Computed values

With transition-state theory on rev-vdW-DF2//r2SCAN+rVV10, we obtain for tetrakis(tert-butoxo)hafnium adsorbed on a-Al2O3 slab with 7.2 surface OH per nm² (lateral cell area 2.22 nm², under 10 Pa of gas) (remark: not checked against measurements; includes a surface proton's move; one patch of a glass that a learned potential made; the slab has a lower form) a log10 θ_eq of the intact molecule at 250 °C, neglecting reactions of -5.3.

Calculations on a shorted capacitor of polar (Pca21) ZrO2 (001) between N-ended WN(0001) electrodes (8 cation planes thick, NiAs-type WN strained to fit the film, abrupt single-domain model, polarization counted from cubic fluorite) with r2SCAN+rVV10 (remark: the same calculation in HSE06 missed its lab check; the electrode is strained by up to 6.8%; an electrode reconstructed) yield a conduction-band offset from the electrode Fermi level (P away from the interface) of 1.34 eV, a Φ_n (P pointing toward the interface) of 2.98 eV, a hole SBH at the interface on the tail side of the polarization vector of 3.11 eV and a hole Schottky barrier height with polarization pointing toward the interface of 1.47 eV.

With r2SCAN, we obtain for Al substituting for Co at the coincidence interface of CoAl(110) with Si-terminated 3C-SiC(111) (substituting for Co 1.2 Å from the interface plane, one antisite atom per 0.90 nm², matched at 8:11 surface cells, rotated by 12.4°, SiC strained by 3.1% and -3.3%) (remark: not checked against measurements; an idealized interface, with no sites tried inside the SiC; the host has moments that may be an artifact; may not be fully relaxed; the interface was relaxed in a higher electronic state) a solute segregation energy, referenced to a substitutional site in bulk CoAl (negative values favour segregation) of -0.63 eV.

With HSE06 on r2SCAN+rVV10 geometries, we obtain for a vacuum-separated HfO2 (010) slab containing 6 cation layers and constructed from the monoclinic structure (space group P21/c) (pristine surface, (1×2) cell) (remark: not checked against measurements; the k-mesh can miss a band edge) an average bulk-based EA of the two surfaces of 3.37 eV.

Calculations on a gallium–oxygen divacancy (VGa–VO) in InGaZnO4 in P2/m, #10 (ordered cation arrangement, at the O site with 2 Ga and 2 Zn nearest neighbours, mean distance 2.03 Å, net magnetization 1 μB in charge state +2 and 2 μB in charge state +1, metastable structure in charge state +1) with HSE06 (remark: one charge is never the lowest (negative U); one charge would lose its carrier to a band; such energies were too low in their lab check) yield an E_opt (vertical), electron photoionization to the conduction band from charge +1 of 1.34 eV and an E_em for hole capture at q = +1 (vertical, if radiative) of 1.68 eV.

Calculations on CCHCHCHC* → CHCHC* + CHC* on Al-terminated γ-TiAl(110) with RPBE//rev-vdW-DF2 (remark: not checked against measurements) yield a reaction energy for separately adsorbed reactants and products of 0.70 eV.

Calculations on the product complex of the gas-phase protolysis Cu(iPr-amd) + HI → CuI + HiPr-amd (singlet; HiPr-amd: N,N'-diisopropylacetamidine, iPr-amd: N,N'-diisopropylacetamidinate) with PW6B95-D3(BJ)//ωB97X-D3(BJ) (remark: not checked against measurements) yield a H(298 K) − ΣH(free reactants, 298 K) of -304.0 kJ/mol.

With LAK + Landauer transport, we obtain for the Σ27 (115)[1-10] symmetric tilt grain boundary in CsCl-type RhAl (remark: the same calculation in r2SCAN missed its lab check on pure metals' clean boundaries) a RA product of 5.09 fΩ m², a mean electron reflectance of 69.2 % and a Landauer G/A of 0.1360 ×10¹⁵ S/m².

Calculations on the etch step Cl2(g) → Cl (near the surface, with no covalent bond to it) + Cl (on a further Si), with none of the surface's bonds parted (the first reaction of Cl2 near the Si-Ge back bond of (*Ge)SiCl3; once the site has reacted with 2 Cl2; Ge in place of three of the site's Si neighbours) on Cl-terminated Si(100)-(2×1), one Cl per dimer atom (1.18 nm² surface cell) with HSE06-D3(BJ)//r2SCAN+rVV10 (remark: not checked against measurements; includes the strain of a crowded layer) yield an E_ads before reaction (negative = bound) of -0.22 eV.

With RPBE + harmonic transition-state theory on rescaled rev-vdW-DF2 geometries and vibrations, we obtain for inward diffusion of B at the ferromagnetic Co(0001) surface (2.1 B nm⁻², initial state: lowest-energy site ≤ 2.15 Å deep, final state: lowest-energy site 2.15–4.3 Å deep) (remark: not checked against measurements; a lower route may have been missed) a common logarithm of the first-order rate constant (s⁻¹) at 200 °C of -5.7, a common logarithm of the first-order rate constant (s⁻¹) at 300 °C of -2.5 and a common logarithm of the first-order rate constant (s⁻¹) at 400 °C of -0.2.

With B2GP-PLYP-D3(BJ)//ωB97X-D3(BJ), we obtain for the gas-phase ion-pair formation e⁻ + ScH(NHMe)2 → ScH(NHMe)⁻ + NHMe⁺ (rearranged) + e⁻ (remark: not checked against measurements) a thermochemical threshold at 0 K of 9.46 eV.

Calculations on an O atom (bonded to 3 Ga at 1.82 to 2.05 Å) in amorphous Ga2O3 (defect-free quenched configuration #4) with HSE06 on r2SCAN geometries (remark: such values missed their lab check; a learned potential made the glass) yield a ¹⁷O QCC (C_Q) of 6.47 MHz.

Calculations on the aqueous conversion of [Zn(CH4N2O)(H2O)5]²⁺ (octahedral, singlet, ligand bound by 1 carbonyl O) to [Zn(CH4N2O)(H2O)4]²⁺ (trigonal bipyramidal, singlet, ligand bound by 1 carbonyl O) (balanced by liquid water; ligand, in any protonation state: urea) with PBE0-D3(BJ)/SMD//B3LYP-D4 with no outer waters (remark: not checked against measurements) yield a standard free energy change ΔG° at 25 °C of 9.7 kJ/mol.

Calculations on yttrium- and germanium-doped Pca2_1 Hf0.5Zr0.5O2 with the two dopants on 12.5% and 6.25% of the cation sites respectively and 3.12% of the O sites vacant for charge compensation (fully relaxed Hf13Zr13Y4Ge2O62 supercell, one special quasi-random structure) with PBEsol (remark: not checked against measurements) yield a K_VRH of 185 GPa and a G_H of 82 GPa.

With rev-vdW-DF2, we obtain for the reaction TiBr4* + SiH3* → TiBr3* + SiH3Br* on Si-terminated C49-TiSi2(021) (axes a < c < b) (remark: this method puts whole depositions too far uphill; the surface itself rearranges) a reaction energy for separately adsorbed reactants and products of -0.08 eV.

With r2SCAN-D4/SMD//B3LYP-D4 with 12 explicit outer waters, we obtain for the aqueous equilibrium [Ce(H2O)8]³⁺ + C3H2O4²⁻ ⇌ [Ce(C3H2O4)(H2O)8]⁺ (ligand, in any protonation state: malonate) (remark: the same calculation in ωB97M-V/SMD missed its lab check; the method's mean absolute error on like measurements is 1.9 log units; Ce's f orbital was held fixed, which can move it by several kJ/mol) a log10 of the stability constant at 25 °C of 4.7.